amorphous Ta2O5 with 4.7 OH per nm², O atom (in C6H15O3Ti; bonded to C and Ti; one of 2 alike) of the adsorbed product of the step O-Ti(OiPr)3* + H2O → O-Ti(OH)(OiPr)2* + iPrOH (earlier: Ti(OiPr)4 binds at O-H and loses OiPr as iPrOH), coverage 0.79 per nm² by r²SCAN on r²SCAN+rVV10 geometries (remark: one small patch, and a learned potential made the glass; the surface is metastable, as it has a lower form; the product may have lower forms) -> O Bader charge (ground state) -1.14 e, final-state partial charge on O from Bader analysis, including the charge of the core hole -0.70 e, adsorbate Bader electron gain in the core-hole state (overstates charge transfer) 0.19, highest minus lowest initial-state O 1s core-level shift (CLS) among like atoms 0.18 eV
single-layer CuInP₂Se₆ with the CuInP₂S₆ structure, at -1% biaxial strain, uniform polarization reversal at fixed lattice, starting with the dipole pointing up, s is the path length over all atoms by r²SCAN+rVV10 (remark: not checked against measurements) -> electrostatic potential step ΔV at path length s = 0.28 Å (upper minus lower vacuum) 0.34 V, electrostatic potential step ΔV at path length s = 0.55 Å (upper minus lower vacuum) 0.27 V, electrostatic potential step ΔV at path length s = 0.83 Å (upper minus lower vacuum) 0.19 V, electrostatic potential step ΔV at path length s = 1.1 Å (upper minus lower vacuum) 0.09 V, electrostatic potential step ΔV at path length s = 1.39 Å (upper minus lower vacuum) 0.00 V
reaction Al(C2H5)(acac)* → Al(C2H5)* + acac* on Al/Cu-terminated η2-CuAl(001) (axes b < c < a), acac: acetylacetonate by harmonic transition-state theory on optB88-vdW//rev-vdW-DF2 (remark: the same calculation in rev-vdW-DF2 missed its lab check on barriers) -> log10 of the rate constant of the forward reaction in s⁻¹ at 200 °C -4.0, log10 of the rate constant of the forward reaction in s⁻¹ at 300 °C -0.6, log10 of the rate constant of the forward reaction in s⁻¹ at 400 °C 1.8, log10(k_rev/s⁻¹) at 300 °C, per site at unit coverages 7.5
gas-phase reaction Mo(OMe)4 → MoH(OMe)3 + HCHO by transition-state theory on ωB97M(2)//PBE0-D3(BJ) (remark: not checked against measurements; the saddle lies below the separated products; a ground state's spin is unsure; the products need a change of spin) -> log10 k∞ (s⁻¹) at 200 °C 2.5
one CO2 molecule on free-standing monolayer h-BN with a 16-atom hole (four rings, fused as in pyrene) whose 10 rim atoms each carry one H, the relaxed defect's two sides differ, and one is called the upper by rev-vdW-DF2 on r²SCAN+rVV10 geometries (remark: r2SCAN+rVV10 missed its lab check on the few such cases measured; partly strain, at r2SCAN+rVV10's lattice constant) -> permeation barrier measured from the upper-side physisorbed state 0.066 eV
a regular O atom near the interface of nitrided SiO2 on the polar faces of 4H-SiC, 1.0 Å into the amorphous SiO2 from interface 1, the Si face, (0001), of 4H-SiC against nitrided SiO2, total charge +1, reaction: H in a bond of the channel → H on the interface's O by HSE06 + transition-state theory with a kT/h prefactor (remark: one path at one site in one model; not checked against measurements) -> log₁₀ of the forward reaction rate (s⁻¹) including zero-point energy at 125 °C 5.7, log₁₀ of the forward reaction rate (s⁻¹) including zero-point energy at 400 °C 8.9, log10 kr (s⁻¹, ZPE-corrected, T = 125 °C) -4.8, log10 kr (s⁻¹, ZPE-corrected, T = 400 °C) 2.7
wurtzite AlN (P63mc), Zn on Al's site, charge 0, spin 1/2, about C3v symmetry, nucleus: N with 3 Al at 1.85 to 1.89 Å and 1 Zn at 1.97 Å, 3.3 Å from the atom with the most spin, mean of 3 alike by PBEsol on HSE06 geometries -> ¹⁴N Fermi contact hyperfine constant 1.25 MHz, axial part b of the ¹⁴N hyperfine interaction (A∥ = a_iso + 2b) 2.98 MHz, ¹⁴N nuclear quadrupole coupling constant 0.90 MHz, integrated spin magnetization in the atom's Voronoi volume 0.058 electrons
3-atom Sn nanocluster on β-Si₃N₄(101̄0) whose surface holds 4.5 NH₂ and 4.5 NH per nm², most stable configuration found, no reaction with the surface by rev-vdW-DF2 (remark: the same calculation in r2SCAN+rVV10 missed its lab check; may include a change of the surface itself) -> energy released per atom when isolated adatoms aggregate into the cluster (positive if exothermic) 0.92 eV, energy cost of splitting off one atom as an isolated adatom 1.23 eV
(101) facet of SiO₂ in the α-cristobalite phase capped with 4.9 OCH₃ per nm², surface O atom (bonded to H and Si; donating an H bond to N; 0.8 Å below the adsorbate-free surface's top heavy atom) beside reacted aniline (split into C7H9N (with CH3 from the slab, with no bond to the surface) and H (on O)), coverage 0.61 × 10¹⁴ cm⁻² by HSE06 ΔSCF on r²SCAN+rVV10 geometries (remark: its lab check passed, but had no case like this; other products may be lower) -> BE(O 1s) relative to E_vac of the surface prior to adsorption (single-line experimental calibration) 536.27 eV, O 1s relative binding energy (substrate line set to zero) -0.53 eV
HI adsorbed on Si-terminated tetragonal WSi2(112) precovered with 14.5 F per nm², 1.24 nm² cell by rev-vdW-DF2 (remark: the surface itself rearranges; the layer rearranges into a lower form than its reference; the layer has a lower arrangement that the search missed; may include a further rebuilding of the surface) -> net atoms-in-molecules (AIM) charge of the adsorbate 0.05 e, Δφ on adsorption -0.03 eV, upper end of the adsorbate's harmonic vibrational spectrum 2229 cm^-1
HfZrO₄ (hafnium zirconate) (Pc), La–W defect pair (La_Hf–W_Hf), polar orthorhombic phase, Hf and Zr in alternate (001) planes, charge -1, spin 1, about C1 symmetry, nucleus: O with 1 W at 2.07 Å, 1 Hf at 2.14 Å and 1 Zr at 2.15 Å, 2.07 Å from the atom with the most spin by r²SCAN on HSE06 geometries (remark: in a test radical the isotropic part was over 25% off the all-electron value) -> isotropic hyperfine interaction with the oxygen-17 nucleus -1.99 MHz, ¹⁷O anisotropic HFCC A_aniso (A∥ = A_iso + 2A_aniso) 1.74 MHz
aqueous cleavage of the Si-O bond of Si(CH3)2-O in the ring Si(CH3)2O(SiH2O) (a cluster model of a low-k organosilicate) by HF with H3O⁺, extra explicit H2O: 3, etchant: 1 mol/L, preassociated, mechanism: associative by ωB97M-V/C-PCM//B3LYP-D4 (remark: this method missed its lab check; in ωB97M-V/SMD it lies below a neighboring minimum, so is no barrier from that side) -> Gibbs free energy of the second transition state (H transfer) relative to the separated reactants at 25 °C 39.6 kJ mol⁻¹
adsorbate-free Si(001)-(2x1), band of the symmetric Sn-H stretch of SnH2 bonded to Ge (one mode per cell) at the reacting site after the step SnH4(g) → SnH3* + H* (at neighbouring atoms of two dimers in one row (bare Si and bare Ge)), supercell cross-section 2.4 nm² by rev-vdW-DF2 (remark: not checked against measurements; the product may have lower forms) -> per-cell infrared absorption intensity for light polarized normal to the surface 70 km/mol
the reaction SiH2Cl2* → SiHCl2* + H* on Si-terminated C54-TiSi2(111) precovered with 4.4 CH3CH(CH3)O per nm², 1.36 nm² cell by optB88-vdW//rev-vdW-DF2 (remark: not checked against measurements; the surface itself rearranges; the layer rearranges into a lower form than its reference; an adsorbed state may be short-lived; the layer rearranges into a higher form than its reference, and a lower one may exist; the layer has a lower arrangement that the search missed; the search may have missed a lower arrangement of the layer) -> ΔE_rxn (species adsorbed separately) 0.43 eV
bare monoclinic-phase HfO₂ (1̄11) substrate, Sn atom (bonded to 4 N, and to 2 O of the surface) of intact adsorbed Sn(NMe2)4, coverage 0.76 × 10¹⁴ cm⁻² by HSE06 ΔSCF on r²SCAN+rVV10 geometries (remark: not checked against measurements) -> ΔBE of Sn 3d5/2 vs. 4-fold N-coordinated Sn in gas-phase Sn(N(CH3)2)4 -0.38 eV
an extra Si atom in amorphous Ru72B28, relaxed from the largest voids, mean over sites by DFT (r2SCAN) (remark: a learned potential made the glass) -> net atomic charge of Si from Bader analysis, saddle point of the easiest hop 1.29 e, atomic volume of Si from Bader analysis, saddle point of the easiest hop 8.3 Å³, Si magmom at the transition state of the easiest hop 0 μ_B, dNN(Si) at the saddle point of the lowest-barrier hop 2.18 angstrom
excess Pt atom dissolved in fluorosilicate glass (SiOF) at 7% F, total charge +1, EF halfway between the band edges, sample mean over cells with the metal at each cell's lowest-energy site by DFT (r2SCAN) (remark: not checked against measurements; the glass is a bond-switching model) -> solution energy with bulk platinum as the reference state 4.63 eV, solution energy (atomic Pt reference) -1.04 eV
wurtzite beryllium monoxide (P6₃mc), O vacancy, overall spin moment 0 μB when the defect charge is -2, 1 μB when it is -3 by hybrid DFT (HSE06) (remark: a lower electronic state was found; one charge is never the lowest (negative U); such values missed their lab check) -> reorganization energy in charge state -2, from the optimized geometry of charge state -3 2.22 eV, reorganization energy in charge state -3, from the optimized geometry of charge state -2 1.38 eV
Ga-Zn-O in the amorphous phase (Ga:Zn at. ratio 1:5), Zn atom (bonded to 4 O; 3.07 Å from the defect) at interstitial H (charge -1; as a hydroxyl; nearest metals Zn at 2.2 Å, Zn at 2.4 Å, Zn at 2.4 Å, Zn at 2.4 Å and Zn at 2.8 Å) by DFT (r2SCAN) (remark: not checked against measurements; a learned potential made the glass; it may ionize in a larger cell; metals trap two of the electrons, and in HSE06 such forms are almost never as stable as charge +1; includes a lasting rearrangement of the glass; without the cell's charged background, about 0.2 eV higher per unit of positive charge; with the core hole its sign may differ) -> initial-state contribution to the Zn 1s binding energy shift from the average over Zn atoms in the defect-free film -0.18 eV, ΔEB(Zn 1s, initial state) with respect to the same site in the defect-free cell -0.25 eV
a-HfO₂ on monolayer WS₂, O atom (bonded to 1 O at 1.44 Å and 3 Hf at 2.30 to 2.32 Å; 1.4 Å from the defect's centre; 3.2 Å into the amorphous HfO2 from the interface) at an O dangling bond (backed by one Hf) (charge +1; 2.5 Å into the amorphous HfO2 from the interface) in a stack by HSE06 on HSE06+D3(BJ) geometries (remark: one small model of the interface; atoms move off their sites) -> ground-state O partial charge from intrinsic atomic orbitals -0.43 e
V_O+H complex in a-InTaO with In:Ta = 5:1, EF = E_CBM, μ referenced to ½O₂ and ½H₂ by DD-PBE0 (remark: a learned potential made the glass; not checked against measurements; single trapped electrons weren't searched, and may be lower in hybrids) -> formation energy standard deviation among defect sites, charge +1 0.52 eV
cubic yttrium sesquioxide, Si–Si defect pair (Si_Y–Si_Y), charge +2, C1 symmetry, atom: the other of the defect's two Si, with 4 O as neighbours by DFT (r2SCAN) -> on-site force constant along the stiffest axis (all other atoms fixed) 40.3 eV/Å², second-largest eigenvalue of the single-atom Hessian (all other atoms frozen) 33.5 eV/Å², self-force constant along the softest principal axis with the rest of the lattice frozen 32.0 eV/Å²
the gas-phase dissociation SiH2(NiPr2)⁺ → SiH2 + NiPr2⁺ (rearranged) by ωB97M-V//ωB97X-D3(BJ) (remark: not checked against measurements) -> energy of dissociation at 0 K 1.48 eV
bare Ta(110) surface, ordered monolayer of the alkyne C12H5F17 (R-C≡CH → RCC* + ½ H2, R = 1H,1H,2H,2H-perfluorodecyl), surface density 3.26 molecules per nm², 1 in each cell by rev-vdW-DF2 (remark: this kind of calculation missed its lab check; such changes were mostly too negative) -> ΔWF upon coating 0.53 eV